{"formula": "bare Cu(111)", "case": "Cl atom (bonded to Mo, and to 2 Cu of the surface) of intact adsorbed MoO2Cl2, coverage 1.14 per nm²", "xc": "r²SCAN ΔSCF on r²SCAN+rVV10 geometries", "remark": "not checked against measurements; partly dissociated, with a bond stretched by over 18%; at best metastable, as a reacted form is lower", "Cl 2p3/2 core-level shift (CLS) from Cl bound to Mo in gas-phase MoO2Cl2 after conversion to the vacuum scale by adding the adsorbate-free surface's work function [eV]": -3.51, "Cl 2p3/2 BE shift, initial-state part (adsorbate-free surface WF added, reference: Cl bonded to Mo in gas-phase MoO2Cl2) [eV]": -0.62, "final-state component ΔE_final of the Cl 2p3/2 shift from Cl bonded to Mo in MoO2Cl2 gas, after addition of the work function of the surface without adsorbate [eV]": -2.89}
{"formula": "(2×2)-O_hcp/Ru(0001) at θ_O = 0.25", "case": "Cl atom (bonded to Si, and to Ru of the surface) of intact adsorbed SiMe3Cl, surface concentration Γ = 0.99 nm⁻²", "xc": "r²SCAN ΔSCF on r²SCAN+rVV10 geometries", "remark": "not checked against measurements; at best metastable, as a reacted form is lower", "core-level Cl 2p3/2 binding-energy shift (relative to Cl bonded to Si in gaseous SiMe3Cl, after adding the adsorbate-free surface's work function) [eV]": -0.52, "initial-state part of the Cl 2p3/2 shift (relative to Cl bonded to Si in gaseous SiMe3Cl, after adding the adsorbate-free surface's work function) [eV]": 1.90, "final-state (screening) part of the Cl 2p3/2 shift (relative to Cl bonded to Si in gaseous SiMe3Cl, after adding the adsorbate-free surface's work function) [eV]": -2.42}
{"formula": "(0001) face of beta-Si3N4 bearing 6.0 NH2 and 6.0 NH species per square nanometre", "case": "Cl atom (in AlCl2; bonded to Al; accepting an H bond from N; one of 2 alike) of the adsorbed product of the step N-H* + AlCl3 → N-AlCl2* + HCl, surface concentration Γ = 0.67 nm⁻²", "xc": "PBEsol ΔSCF on r²SCAN+rVV10 geometries", "remark": "not checked against measurements; the product may have lower forms", "ΔBE(Cl 2p3/2) vs. Cl bonded to Al in AlCl3(g) [eV]": -3.72}
{"formula": "bare, unpassivated (110) RuAl", "case": "Cl atom (bonded to Al and 2 Ru of the surface) of adsorbed atomic Cl, surface concentration Γ = 1.00 nm⁻²", "xc": "PBEsol ΔSCF on r²SCAN+rVV10 geometries", "remark": "not checked against measurements", "Cl 2p3/2 core-level shift (CLS) from Cl bound to H in gas-phase HCl after conversion to the vacuum scale by adding the adsorbate-free surface's work function [eV]": -3.64}
{"formula": "O(2×1)/Mo(110) with threefold-hollow adsorption at θ_O = 0.5", "case": "Cl atom (in Cl4Si2; bonded to Si; one of 4 alike) of reacted Si2Cl6 (split into Cl4Si2 (on O) and 2 × Cl (on Mo)), surface concentration Γ = 0.89 nm⁻²", "xc": "RPBE ΔSCF on r²SCAN+rVV10 geometries", "remark": "not checked against measurements; other products may be lower", "Cl 2p3/2 core-level shift (CLS) from Cl bound to Si in gas-phase Si2Cl6 after conversion to the vacuum scale by adding the adsorbate-free surface's work function [eV]": -1.41}
{"formula": "AlN(0001), with NH2 on three in four of the top Al atoms and NH3 on the rest", "case": "Cl atom (in Cl5Si2; bonded to Si; one of 5 alike) of reacted Si2Cl6 (split into Cl5H2NSi2 (with NH2 from the slab, with no bond to the surface) and Cl (on Al)), coverage 1.00 per nm²", "xc": "HSE06 ΔSCF on r²SCAN+rVV10 geometries", "remark": "not checked against measurements; the slab has an unscreened polarization field; other products may be lower", "ΔBE(Cl 2p3/2) vs. Cl bonded to Si in Si2Cl6(g) [eV]": -1.84}
{"formula": "InGaZnO4 (amorphous, bare surface)", "case": "Cl atom (bonded to Ti, and to Zn of the surface) of intact adsorbed TiCl4, surface concentration Γ = 0.86 nm⁻²", "xc": "HSE06 ΔSCF on r²SCAN+rVV10 geometries", "remark": "not checked against measurements; one small patch, and a learned potential made the glass", "ΔBE(Cl 2p3/2) vs. Cl bonded to Ti in TiCl4(g) [eV]": -1.27}
{"formula": "dried a-SiO2 slab with a free OH coverage of 1.4 nm⁻² and strained Si exposed at the surface", "case": "Cl atom (bonded to Al; one of 3 alike) of intact adsorbed AlCl3, surface concentration Γ = 0.69 nm⁻²", "xc": "PBEsol ΔSCF on r²SCAN+rVV10 geometries", "remark": "not checked against measurements; one small patch, and a learned potential made the glass; the surface is metastable, as it has a lower form; at best metastable, as a reacted form is lower", "ΔBE(Cl 2p3/2) vs. Cl bonded to Al in AlCl3(g) [eV]": -1.93}
{"formula": "clean Rh(111)", "case": "Cl atom (bonded to Nb) of intact adsorbed NbCl5, surface concentration Γ = 1.01 nm⁻²", "xc": "PBEsol ΔSCF on r²SCAN+rVV10 geometries", "remark": "not checked against measurements; at best metastable, as a reacted form is lower; a charge-transfer final state, so the main line may lie higher", "chemical shift ΔEb of the Cl 2p3/2 photoelectron line against NbCl5 vapour (Cl on Nb, 2.27 Å from its non-hydrogen neighbour) once the substrate's work function before adsorption is added [eV]": -3.22}
{"formula": "2×1-reconstructed Si(100) slab with both atoms of every dimer singly F-terminated", "case": "Cl atom (bonded to Si of the surface) of reacted BCl3 (split into BCl2F (with F from the slab, with no bond to the surface) and Cl (on Si)), surface concentration Γ = 0.85 nm⁻²", "xc": "PBEsol ΔSCF on r²SCAN+rVV10 geometries", "remark": "not checked against measurements; other products may be lower", "ΔBE(Cl 2p3/2) vs. Cl bonded to B in BCl3(g) [eV]": -1.77}
{"formula": "clean CoSi2(111) surface with Si–Co–Si trilayer termination", "case": "Cl atom (in Cl3Zr; bonded to Zr) of reacted ZrCl4 (split into Cl3Zr (on Co and Si) and Cl (on Co and Si)), surface concentration Γ = 0.91 nm⁻²", "xc": "r²SCAN ΔSCF on r²SCAN+rVV10 geometries", "remark": "not checked against measurements; other products may be lower", "Cl 2p3/2 core-level shift (CLS) from Cl bound to Zr in gas-phase ZrCl4 after conversion to the vacuum scale by adding the adsorbate-free surface's work function [eV]": -2.65, "Cl 2p3/2 BE shift, initial-state part (adsorbate-free surface WF added, reference: Cl bonded to Zr in gas-phase ZrCl4) [eV]": -0.52, "final-state component ΔE_final of the Cl 2p3/2 shift from Cl bonded to Zr in ZrCl4 gas, after addition of the work function of the surface without adsorbate [eV]": -2.13}
{"formula": "bare Al(111)", "case": "Cl atom (bonded to Zr, and to Al of the surface; one of 2 alike) of intact adsorbed ZrCl4, coverage 0.91 per nm²", "xc": "PBEsol ΔSCF on r²SCAN+rVV10 geometries", "remark": "not checked against measurements", "Cl 2p3/2 core-level shift (CLS) from Cl bound to Zr in gas-phase ZrCl4 after conversion to the vacuum scale by adding the adsorbate-free surface's work function [eV]": -2.96}
{"formula": "clean Ge(100)-p(2×2) with buckled dimers", "case": "Cl atom (in ClMoO2; bonded to Mo) of the adsorbed product of the step MoO2Cl2 → MoO2Cl* + Cl*, surface concentration Γ = 0.78 nm⁻²", "xc": "PBEsol ΔSCF on r²SCAN+rVV10 geometries", "remark": "not checked against measurements; the product may have lower forms; less sure, as electrons probably drifted into a level that the hole pulls down", "ΔBE(Cl 2p3/2) vs. Cl bonded to Mo in MoO2Cl2(g) [eV]": -3.11}
{"formula": "bare Co(0001)", "case": "Cl atom (bonded to 3 Co of the surface) of reacted MoCl5 (split into Cl4Mo (on Co) and Cl (on Co)), coverage 1.19 per nm²", "xc": "PBEsol ΔSCF on r²SCAN+rVV10 geometries", "remark": "not checked against measurements; other products may be lower", "Cl 2p3/2 core-level shift (CLS) from Cl bound to H in gas-phase HCl after conversion to the vacuum scale by adding the adsorbate-free surface's work function [eV]": -3.69}
{"formula": "Si0.5Ge0.5(100)-(2×1), with one H on each dimer atom", "case": "Cl atom (in ClH2Si; bonded to Si) of the adsorbed product of the step Si-H* + SiH2Cl2 → Si-SiH2Cl* + HCl, coverage 0.82 per nm²", "xc": "HSE06 ΔSCF on r²SCAN+rVV10 geometries", "remark": "not checked against measurements; one random arrangement of the alloy; the product may have lower forms", "ΔBE(Cl 2p3/2) vs. Cl bonded to Si in SiH2Cl2(g) [eV]": -2.21}
{"formula": "bare Pnma-NiSi(010) (shortest cell edge along b)", "case": "Cl atom (in Cl2HSi; bonded to Si, and to Ni of the surface) of reacted SiHCl3 (split into Cl2HSi (on Ni and Si) and Cl (on Si)), surface concentration Γ = 0.89 nm⁻²", "xc": "PBEsol ΔSCF on r²SCAN+rVV10 geometries", "remark": "not checked against measurements; the thin slab distorts; the surface is metastable, as it has a lower form; other products may be lower", "Cl 2p3/2 core-level shift (CLS) from Cl bound to Si in gas-phase SiHCl3 after conversion to the vacuum scale by adding the adsorbate-free surface's work function [eV]": -2.30}
{"formula": "O-terminated TiN(111) (1 ML of O on the sites of the next N layer, with H on one third of the O atoms)", "case": "Cl atom (bonded to Ti of the surface; accepting an H bond from O; one of 2 alike) of reacted Cl2 (split into 2 × Cl (on Ti)), surface concentration Γ = 1.08 nm⁻²", "xc": "RPBE ΔSCF on r²SCAN+rVV10 geometries", "remark": "not checked against measurements; an idealized termination; other products may be lower", "Cl 2p3/2 core-level shift (CLS) in binding energy from Cl bonded to Cl in the free Cl2 molecule, after addition of the adsorbate-free work function [eV]": -5.96}
{"formula": "(2×2) phase of fcc-site O on Ir(111) at 1/4 ML coverage", "case": "Cl atom (bonded to Si, and to Ir of the surface) of intact adsorbed SiMe3Cl, surface concentration Γ = 0.98 nm⁻²", "xc": "RPBE ΔSCF on r²SCAN+rVV10 geometries", "remark": "not checked against measurements; at best metastable, as a reacted form is lower", "core-level Cl 2p3/2 binding-energy shift (relative to Cl bonded to Si in gaseous SiMe3Cl, after adding the adsorbate-free surface's work function) [eV]": -0.55}
{"formula": "clean (-111)-oriented monoclinic HfO2 surface", "case": "Cl atom (bonded to Hf of the surface) of reacted Si2Cl6 (split into Cl4Si2 (on Hf and O) and 2 × Cl (on Hf)), surface concentration Γ = 0.76 nm⁻²", "xc": "r²SCAN ΔSCF on r²SCAN+rVV10 geometries", "remark": "not checked against measurements; other products may be lower", "ΔBE(Cl 2p3/2) vs. Cl bonded to Si in Si2Cl6(g) [eV]": -3.36, "initial-state contribution to the Cl 2p3/2 core-level shift relative to Cl bonded to Si in gas-phase Si2Cl6 [eV]": -1.99, "final-state contribution to the Cl 2p3/2 core-level shift relative to Cl bonded to Si in gas-phase Si2Cl6 [eV]": -1.37}
{"formula": "hydroxylated α-Al2O3(0001), with 15.3 bridging OH per nm²", "case": "Cl atom (bonded to Ti; accepting an H bond from O; one of 4 alike) of intact adsorbed TiCl4, coverage 0.73 per nm²", "xc": "PBEsol ΔSCF on r²SCAN+rVV10 geometries", "remark": "not checked against measurements", "ΔBE(Cl 2p3/2) vs. Cl bonded to Ti in TiCl4(g) [eV]": -4.10}
{"formula": "bare, unpassivated (110) NiAl", "case": "Cl atom (bonded to Al and Ni of the surface) of reacted WCl6 (split into Cl4W (on Al and Ni) and 2 × Cl (on Al and Ni)), surface concentration Γ = 1.08 nm⁻²", "xc": "PBEsol ΔSCF on r²SCAN+rVV10 geometries", "remark": "not checked against measurements; other products may be lower", "Cl 2p3/2 core-level shift (CLS) from Cl bound to W in gas-phase WCl6 after conversion to the vacuum scale by adding the adsorbate-free surface's work function [eV]": -2.18}
{"formula": "bare, distorted (100) surface of cubic TaN", "case": "Cl atom (bonded to Al) of intact adsorbed AlCl3, surface concentration Γ = 0.65 nm⁻²", "xc": "RPBE ΔSCF on r²SCAN+rVV10 geometries", "remark": "not checked against measurements; the thin slab distorts; the surface is metastable, as it has a lower form; the slab is probably too thin, so it may be 0.4 eV off", "Cl 2p3/2 core-level shift (CLS) from Cl bound to Al in gas-phase AlCl3 after conversion to the vacuum scale by adding the adsorbate-free surface's work function [eV]": -2.86}
{"formula": "bare, unpassivated (001) surface of the C54 polymorph of TiSi2", "case": "Cl atom (bonded to Hf) of intact adsorbed HfCl4, surface concentration Γ = 0.64 nm⁻²", "xc": "PBEsol ΔSCF on r²SCAN+rVV10 geometries", "remark": "not checked against measurements; the thin slab distorts; the surface is metastable, as it has a lower form; partly dissociated, with a bond stretched by over 18%", "Cl 2p3/2 core-level shift (CLS) from Cl bound to Hf in gas-phase HfCl4 after conversion to the vacuum scale by adding the adsorbate-free surface's work function [eV]": -3.82}